aqueous conversion of [Zn(C4H4O6)(H2O)5] (octahedral, singlet, ligand bound by 1 carboxyl O, protonated at alcohol O ×2) to [Zn(C4H4O6)(H2O)4] (octahedral, singlet, ligand bound by 2 carboxyl O, protonated at alcohol O ×2), balanced by liquid water; ligand, in any protonation state: L-tartrate
functional: PBE0-D3(BJ)/SMD//B3LYP-D4 with no outer waters
remark: not checked against measurements
standard ΔG at 25 °C: 4.0 kJ mol⁻¹

gaseous Hf(tBu)Cl3⁺, doublet, cation of: (tert-butyl)trichlorohafnium
functional: ωB97X-D3(BJ)
zero point energy (ZPE): 3.349 eV

a-SiO₂ with CH₃ bonded to surface Si at 4.1 groups/nm², surface C atom (bonded to 3 H, and to B of the adsorbate; 1.2 Å above the adsorbate-free surface's top heavy atom) beside reacted BCl3 (split into CH3BCl2 (with CH3 from the slab, with no bond to the surface) and Cl (on Si)), θ = 0.69 nm⁻²
functional: HSE06 ΔSCF on r²SCAN+rVV10 geometries
remark: its lab check passed, but had no case like this; one small patch, and a learned potential made the glass; other products may be lower
E_B(C 1s) (adsorbate-free surface E_vac = 0, calibrated to one experimental line): 289.49 eV

[Pb(HO₂)(H₂O₂)(OH)] (solvent: water), distorted trigonal pyramidal, singlet, ligand bound by 1 O and 1 OH, protonated at O ×2 and coordinated O; ligand, in any protonation state: peroxide
functional: B3LYP-D4/C-PCM with no outer waters
distance from the most positive H to its bonded O atom: 0.976 Å
zero-point vibrational energy: 146.7 kJ mol⁻¹
coordination number of Pb: 3

HfZrO4 (space group Pc), W on Hf's site next to interstitial O, polar orthorhombic phase, Hf and Zr in alternate (001) planes, charge 0, on the O site with 2 Hf at 2.04 to 2.13 Å and 1 Zr at 2.17 Å
functional: DFT-r2SCAN
QTAIM charge of a single Hf atom 4.2 Å away from the defect centre: 2.64 e

WC (space group P6̄m2, No. 187), unsupported nanowire of diameter 1.19 nm with its axis along [101̄0], made, 54 atoms/cell, cell formula W₂₇C₂₇, 300 K, I ∥ wire axis
functional: RPBE on rescaled r²SCAN geometries
remark: not checked against measurements; the k-mesh may miscount a channel
ballistic conductance at E − E_F = -0.2 eV: 2.42 G₀
ballistic conductance at E − E_F = -0.1 eV: 2.70 G₀
ballistic conductance at E − E_F = +0.1 eV: 3.11 G₀
ballistic conductance at E − E_F = +0.2 eV: 3.30 G₀

pristine (111) face of Cu₂O, ordered monolayer of the carboxylic acid C12H22O2 (R-COOH → RCOO* + H*, R = undec-10-enyl, H* on a surface anion), coverage 4.84 molecules nm⁻², 3 per surface cell
functional: rev-vdW-DF2
remark: this kind of calculation missed its lab check; such changes were mostly too negative; a non-stoichiometric surface may be more stable; not every molecule is bonded to the surface; protons moved, so the layer isn't quite the equation's product; includes a rearrangement of the surface
ΔWF upon coating (vacuum-level offset, band bending not included): -0.75 eV

aluminum–titanium neutral-atom pair in isolation, lowest potential curve found, separated-atom asymptote set to zero
functional: scalar-relativistic LDA
remark: not checked against measurements
E_int at R = 1 Å: 67.91 eV
E_int at R = 1.1 Å: 42.91 eV
E_int at R = 1.2 Å: 26.89 eV
E_int at R = 1.3 Å: 17.01 eV
E_int at R = 1.4 Å: 10.70 eV
E_int at R = 1.5 Å: 6.590 eV

gaseous cyclo[CH(SiCl3)CHCHCHCH], 10 Pa in 100 Pa of N2
functional: unimolecular rate theory on CCSD(T)//PBE0-D3(BJ)
remark: the same calculation in ωB97M-V missed its lab check on main-group rates; faster routes may be missing
log10 of an upper bound on the total one-step unimolecular decomposition rate in s⁻¹ at 100 °C: -24.9
log10 of an upper bound on the total one-step unimolecular decomposition rate in s⁻¹ at 200 °C: -15.4
log10 of an upper bound on the total one-step unimolecular decomposition rate in s⁻¹ at 300 °C: -9.3
log10 of an upper bound on the total one-step unimolecular decomposition rate in s⁻¹ at 400 °C: -4.9
temperature where the upper bound to the summed rate of one-step unimolecular decomposition pathways equals 0.01 s⁻¹: 490 °C

gaseous MoO2Cl2(AsH3), name: (arsine)dichlorodioxomolybdenum
functional: ωB97M-V//ωB97X-D3(BJ)
remark: not checked against measurements
VIE: 10.37 eV
adiabatic ionization energy (AIE): 9.06 eV
vertical electron affinity (VEA): 1.71 eV
EA (adiabatic, anion made up of loosely associated fragments): 2.90 eV
E(neutral) − E(anion) at the optimised anion geometry (weakly bound fragments): 3.39 eV

the gas-phase reaction GaCl3(CO) → GaCl3 + CO
functional: ωB97M-V//PBE0-D3(BJ)
remark: this method missed its lab check
bond-breaking enthalpy at 298 K: 27.4 kJ mol⁻¹
Gibbs energy change on reaction at 298 K and 1 bar: -11 kJ mol⁻¹
Gibbs energy change on reaction at 500 K and 1 bar: -39 kJ mol⁻¹
Gibbs energy change on reaction at 700 K and 1 bar: -66 kJ mol⁻¹

an adlayer of CH3 on Mo(110), 1.12 nm² cell
functional: RPBE//rev-vdW-DF2
remark: at best metastable in rev-vdW-DF2; a forced packing, past saturation
mean adsorption energy (per adsorbate, negative for favorable adsorption) at a surface density of 12.5 nm⁻²: -0.82 eV

polar orthorhombic (Pca21) HfO2 with Si on 6.25% of the cation sites, (111) film at +2% biaxial strain, one quasi-random Hf30Si2O64 cell, single domain, axis 1 the long one and 3 along the polarization as counted from fluorite
functional: DFT-PBEsol
remark: not checked against measurements; the polar phase is strongly distorted
C44: 75 GPa
C55: -20 GPa
C66: 79 GPa

amorphous WO₃ with an OH density of 4.1 nm⁻², as a model of native W oxide, reaction O-H* + Ru(PhEt)(Et-chd) → O-Ru(PhEt)(Et-chd·H)* (Ru(PhEt)(Et-chd) = (1-ethyl-1,4-cyclohexadiene)(ethylbenzene)ruthenium), cell footprint 1.46 nm²
functional: r²SCAN+rVV10
remark: this method missed its lab check on barriers; a higher saddle may lie on the way; a lower path may exist; an electron probably moves on adsorption; crowded by its periodic images; may be too low, as electrons probably enter the slab's coarsely sampled conduction band; one patch of a glass that a learned potential made; the adsorbed molecule is an ion
activation barrier relative to the adsorbed state: 1.29 eV

gas-phase dissociative electron attachment e⁻ + i-C3F7OCH3 → CH3OC(CF3)2⁻ + F, parent molecule: heptafluoroisopropyl methyl ether
functional: r²SCAN-D4//ωB97X-D3(BJ)
remark: not checked against measurements
0 K thermochemical threshold energy: 2.55 eV

gas-phase dissociative ionization e⁻ + Fe(acac)2 → Fe(acac) + acac⁺ (rearranged) + 2 e⁻, acac: acetylacetonato
functional: B2GP-PLYP-D3(BJ)//ωB97X-D3(BJ)
remark: not checked against measurements; a ground state's spin is unsure
0 K thermochemical threshold energy: 13.27 eV

an isolated pair of neutral Na and Pt atoms, lowest electronic state found, classical scattering by the repulsive part of the potential, Pt striking Na at rest, by laboratory energy
functional: scalar-relativistic r²SCAN
remark: not checked against measurements
nuclear stopping cross-section S_n(E) at E = 949 eV: 651 eV Å²
nuclear stopping cross-section S_n(E) at E = 2846 eV: 1200 eV Å²
nuclear stopping cross-section S_n(E) at E = 9486 eV: 2060 eV Å²
nuclear stopping cross-section S_n(E) at E = 28457 eV: 3090 eV Å²

Si₃N₄ (space group P6₃/m, No. 176), β-Si₃N₄ prototype, stretched along [101̄0] with all other strains free to relax
functional: DFT-r2SCAN
remark: on a coarse k-mesh that may miss the band edges
band-gap energy at the highest point of the r2SCAN stress–strain curve: 1.84 eV

Ge–Si bond cleavage in Ge(SiH₃)₃-SiH₃ (a cluster model of SiGe) by F⁻ in aqueous solution, extra explicit H2O: 3, etchant: 1 mol/L, pathway: direct, no adduct
functional: PBE0-D3(BJ)/SMD//B3LYP-D4
remark: this method missed its lab check
Gibbs energy change ΔG for forming the prereaction complex from the separated reactants at 25 °C: 36.3 kJ mol⁻¹
Gibbs free energy of the first transition state (Ge-F bond formation and Ge-Si bond cleavage) relative to the separated reactants at 25 °C: 184.3 kJ mol⁻¹
ΔG(separated reactants → intermediate) at 25 °C, with the bond cleaved and a new substituent on the central atom: 182.6 kJ mol⁻¹
free energy of the Ge–O bond-forming/H-transfer transition state TS2 at 25 °C relative to the reactants at infinite separation: 190.3 kJ mol⁻¹
G(product complex) − G(separated reactants) at 25 °C: 89.9 kJ mol⁻¹

first TS in the Si-O bond-breaking reaction of OH⁻(aq) with the SiO₂ model cluster Si(OH)₂F-OSi(OH)₃, 2 further explicit waters, etchant at 1 mol/L, associative path; at this point: Si-O forms and H transfer
functional: ωB97M-V/SMD//B3LYP-D4
Si-O WBO (bond to leaving group): 0.69
IAO charge on the central Si atom: 1.93 e
leaving O atom charge (IAO): -1.04 e
WBI of the forming Si–O bond: 0.36

am-InGaZnO₄, Zn atom (bonded to 4 O; 3.84 Å from the defect) at interstitial H (charge -1; as a hydroxyl; nearest metals Zn at 2.3 Å, Ga at 2.5 Å, Zn at 2.8 Å, Ga at 2.9 Å and Ga at 3.2 Å)
functional: DFT-r2SCAN
remark: such values missed their lab check; a learned potential made the glass; it may ionize in a larger cell; metals trap two of the electrons, and in HSE06 such forms are almost never as stable as charge +1; includes a lasting rearrangement of the glass
nuclear quadrupole coupling constant C_Q of ⁶⁷Zn: -22.0 MHz
electric field gradient asymmetry parameter: 0.38

dissociation of adsorbed AlFI₂ into adsorbed AlI₂ and F on the Al/Co-terminated CoAl(110) surface
functional: rev-vdW-DF2
remark: this method missed its lab check; an adsorbate has partly split; the barrier may be too low, as DFT didn't follow the whole path
E_a from the adsorbed reactant: 1.81 eV

gas-phase dissociative electron attachment e⁻ + GaMe2(OtBu) → GaMe2 + OtBu⁻
functional: r²SCAN-D4//ωB97X-D3(BJ)
remark: not checked against measurements
0 K thermochemical threshold energy: 2.21 eV

Al-for-Hf substitution in the TiN(001)/a-HfO₂/TiN(001) stack (excess O: 5.2 nm⁻²), 7-fold O-coordinated site in a-HfO₂, 9.4 Å from the electrode's outermost plane at interface 2, 8.6×10¹³ cm⁻²
functional: DFT-r2SCAN
remark: one site in one model
charge state of the defect when the electrode sets the Fermi level: -1 e
change in the electrode's Bader electron count caused by the defect: -0.33
net atomic charge of Al from Bader analysis: 2.58 e
length of the shortest bond formed by the Al atom, with O: 1.79 Å